First-principles data

| Crystal | Space group | System | Functional | Remark | Result | experimental value |
|---|---|---|---|---|---|---|
| BaAuAgGe₂ | I-4m2 | - | HSE06 hybrid DFT | - | computed bandgap 0.0 eV | - |
| wurtz-stannite AgCd₂GaS₄ | - | substitutional oxygen impurity at the sulfur site (site 3 of 3), 1 out of 16 | HSE06 hybrid DFT | - | cell length a 8.250 Å; lattice parameter b 6.864 Å; c-axis lattice parameter 6.584 Å; ΔV_atom/V_atom -1.576 % | - |
| Hf₄VS₉Te | P3m1 | neutral sulfur vacancy (site 2 of 9), 45-atom simulation cell, with respect to the elemental phases | HSE06+D3(BJ) | doubtful: it includes the strain energy of another functional's geometry | formation enthalpy 4.8 eV | - |
| CdHgZn6Te8 | Cm | neutral Cd interstitial, 32-atom cell | r2SCAN+D3(BJ)-ATM | - | computed largest energy gap near the Fermi level 0.963 eV; computed HOMO-LUMO gap 0.963 eV | - |
| HgTeSe₂ | C2/m | - | rVV10 | - | computed HOMO-LUMO gap 0.114 eV | - |
| ordered CoSbTe₀.₅S₀.₅ | P2₁ | - | MACE-MPA-0 (machine-learned potential) | - | Hill-averaged shear modulus G_H 52.51 GPa; polycrystalline Young's modulus (Hill) 134.3 GPa; highest zone-center phonon frequency of the computed cell 290.3 cm⁻¹; mixing energy relative to CoSbS and CoSbTe in the P21/c structure 65.95 meV atom⁻¹; Poisson's ratio (Voigt–Reuss–Hill average) 0.279; longitudinal sound velocity v_l (polycrystalline) 4.776 km s⁻¹ | - |
| Au₉CuIn₂ | P4/mmm | - | HSE06 hybrid DFT | - | density of states N(E) averaged over approximately E_F ± 0.4 eV 0.264 states/eV per atom | - |
| HfZr₂Rh₂NiAl₃ | Cm | neutral rhodium vacancy, 27 atoms per supercell | optB88-vdW | - | density of states N(E) averaged over approximately E_F ± 0.4 eV 0.587 states/eV per atom | - |
| ordered AlP₀.₄As₀.₄Sb₀.₂(11-20) | R3m | t_film = 8.0 Å | GGA-PBEsol | - | surface energy 0.7 J m⁻² | - |
| ordered Cd₀.₈Hg₀.₂S₀.₂Te₀.₈ | R3m | substitutional bromine impurity at the sulfur site, 1 out of 4 | MS-B86bl | doubtful: it includes the strain energy of another functional's geometry | ΔE_sub 0.2 eV | - |
| CaMg₄Rh | Pmma | neutral oxygen interstitial defect, 48-atom simulation cell, with respect to the elemental phases | SevenNet-0 (machine-learned potential) | - | formation enthalpy -4.3 eV | - |
| Mg₇YZn₅ | C2 | substitutional gallium impurity at the zinc site (12-fold site), 1 out of 10 | GGA-PBEsol | - | density of states N(E) averaged over approximately E_F ± 0.4 eV 0.318 states/eV per atom | - |
| ZrPd₅As | P4/mmm | - | HSE06 hybrid DFT | - | density of states N(E) averaged over approximately E_F ± 0.4 eV 0.284 states/eV per atom | - |
| BaSr₂AlO | Pmmm | neutral strontium vacancy, 30-atom simulation cell, with respect to the elemental phases | HSE06 hybrid DFT | doubtful: it includes the strain energy of another functional's geometry | formation enthalpy 1.1 eV | - |
| BaEuCu₂Ga₄ | Amm2 | - | GGA-PBEsol | - | volume 21 Å3/atom | - |
| Ta₅Si₃ | Fmmm | substitutional silver impurity at the tantalum site (11-fold site), 1 out of 20 | HSE06 hybrid DFT | - | density of states N(E) averaged over approximately E_F ± 0.4 eV 0.261 states/eV per atom | - |
| LaPdZnGe₂ | I-4m2 | substitutional nickel impurity at the zinc site, 1 out of 5 | HSE06 hybrid DFT | - | ΔE_sub -0.1 eV | - |
| rutile VO₂(110) | P4₂/mnm | t_film = 12.8 Å | r2SCAN meta-GGA | - | WF 5.7 eV | VO2 (P21/c): work function = 4.81 eV |
| Ta₂Nb₅ | R-3m | - | r2SCAN meta-GGA | - | volume 18 Å3/atom | - |
| alpha-SnF₂ | C2/c | substitutional germanium impurity at the tin site (3-fold site), 6.25% Ge doping | RS-DDH | doubtful: the k-mesh, or the interpolation on it, may be too coarse | computed largest energy gap near the Fermi level 5.219 eV; computed HOMO-LUMO gap 5.219 eV | - |
| FeCo₅Al₆ | Cmmm | - | HISS | - | density of states N(E) averaged over approximately E_F ± 0.4 eV 0.119 states/eV per atom | - |
| Ti₂NbZn₃(110) | P4/mmm | t_film = 4.0 Å | GGA-PBEsol | - | computed bandgap 0.0 eV | - |
| Rh₂NiAl₄(0001) | R-3m | t_film = 20.0 Å | HSE06 hybrid DFT | doubtful: it includes the strain energy of another functional's geometry | surface energy 1.6 J m⁻² | - |
| TaNiTe₂ | Pmna | neutral nickel self-interstitial, 32 atoms per supercell | HSE06 hybrid DFT | - | density of states N(E) averaged over approximately E_F ± 0.4 eV 0.324 states/eV per atom | - |